Calculations on a sheet of GaTeSiAs (P3m1) (2 layers) with rev-vdW-DF2 yield a cleavage energy Ecl of 0.28 J/m2.
With rVV10, we obtain for a sheet of GeTe (R-3m) (2 layers) a cleavage energy Ecl of 0.38 J/m2.